DFT-r2SCAN run on cubic indium monophosphide [F4̄3m], potassium at the indium position (KIn), q = -2, K displaced from the lattice site after relaxation finished: displacement of K from the lattice site = 0.77 Å